Formula; System; Functional; Valence band maximum below the vacuum level [eV]
Bi3SbTe6; 2D sheet; DFT (PBEsol); 5.2